Calculations on Pt₄Mo in I4/m (-1% biaxial strain in the (001) plane) with mBEEF yield an electronic density of states near the Fermi level (within about 0.2 eV) of 0.870 states/eV per atom, an E_strain of 4.111 meV atom⁻¹ and an average in-plane normal stress (+ tensile, − compressive) of -4.420 GPa.
Calculations on L12 TiCo3 in Pm-3m (-1.5% biaxial strain in the (001) plane) with AM05+SOC yield an electronic density of states near the Fermi level (within about 0.2 eV) of 1.251 states/eV per atom, a largest local magnetic moment (spin contribution) of 1.093 Bohr magnetons and a maximum absolute m_orb over all atomic sites of 0.062 Bohr magnetons.
Calculations on Al₃Cu in Pm-3m with DFT (PBEsol) yield an electronic density of states near the Fermi level (within about 0.2 eV) of 0.359 states/eV per atom, a Fermi-surface average of vF of 12.04 10⁵ m/s, a direction-averaged ωp of 10.57 eV and a direction-averaged resistivity scaling figure of merit (ρ0λ) of 5.991 10⁻¹⁶ Ω m².
With DFT (r2SCAN), we obtain for Al₅Co in P4/mmm an electronic density of states near the Fermi level (within about 0.2 eV) of 0.372 states/eV per atom, a direction-averaged ωp of 6.622 eV, an in-plane Drude plasma frequency of 7.126 eV, a ħω_p,c of 5.477 eV, a direction-averaged resistivity scaling figure of merit (ρ0λ) of 9.909 10⁻¹⁶ Ω m² and an in-plane ρλ product of 8.780 10⁻¹⁶ Ω m².
With DFT (LDA), we obtain for Ga₂Au₂Ba in I4/mmm (+0.75% uniaxial strain along [001]) an electronic density of states near the Fermi level (within about 0.2 eV) of 0.565 states/eV per atom, an E_strain of 0.173 meV atom⁻¹ and a σ_uniaxial (tensile > 0) of 0.314 GPa.
Calculations on YAsTe in P4/nmm (at 1.5 GPa) with rev-vdW-DF2 yield an electronic density of states near the Fermi level (within about 0.2 eV) of 0.348 states/eV per atom.
With DFT (LDA), we obtain for FeCuN in P4/nmm (at 12 GPa) an electronic density of states near the Fermi level (within about 0.2 eV) of 1.060 states/eV per atom, a spin polarisation of the electronic states near the Fermi level of -45.44 % and a largest local magnetic moment (spin contribution) of 1.716 Bohr magnetons.
Calculations on TiCuAl6 in P4/mmm with HISS yield an electronic density of states near the Fermi level (within about 0.2 eV) of 0.415 states/eV per atom.
Calculations on ordered Ba₀.₇₅Ca₀.₂₅ in I4/mmm (on the lattice of Ba3Sr) with r2SCAN+SOC yield an electronic density of states near the Fermi level (within about 0.2 eV) of 1.756 states/eV per atom and a Fermi-surface average of vF of 1.974 10⁵ m/s.
Calculations on LiMgPtAs in F-43m with hybrid DFT (HSE06) yield an electronic density of states near the Fermi level (within about 0.2 eV) of 0.101 states/eV per atom, a Hill-averaged shear modulus GH of 26.84 GPa, a Hill-averaged Young's modulus of 73.95 GPa, an elastic stiffness constant C11 of 111.7 GPa, an elastic stiffness constant C12 of 95.10 GPa and an elastic stiffness constant C44 of 55.71 GPa.
With DFT (PBEsol), we obtain for Al₃Cu₃Ag₂ in R32 an electronic density of states near the Fermi level (within about 0.2 eV) of 0.320 states/eV per atom.
Calculations on IrIn6 in P4/mmm (-2% biaxial strain in the (001) plane) with mBEEF yield an electronic density of states near the Fermi level (within about 0.2 eV) of 0.457 states/eV per atom.
With DFT (PBEsol), we obtain for Al₂Hg in Fm-3m an electronic density of states near the Fermi level (within about 0.2 eV) of 0.273 states/eV per atom and a Fermi-surface average of vF of 10.48 10⁵ m/s.
Calculations on Mo₂V₅ in I4/mmm (at 5 GPa) with vdW-DF3-opt1 yield an electronic density of states near the Fermi level (within about 0.2 eV) of 1.136 states/eV per atom.
Calculations on B2 AlIr in Pm-3m (+0.75% biaxial strain in the (110) plane) with M06-SX yield an electronic density of states near the Fermi level (within about 0.2 eV) of 0.120 states/eV per atom, an E_strain of 1.305 meV atom⁻¹ and an average in-plane normal stress (+ tensile, − compressive) of 3.332 GPa.
With DFT (r2SCAN), we obtain for SrZnGa in Imm2 an electronic density of states near the Fermi level (within about 0.2 eV) of 0.408 states/eV per atom, a direction-averaged ωp of 3.404 eV and a direction-averaged resistivity scaling figure of merit (ρ0λ) of 23.61 10⁻¹⁶ Ω m².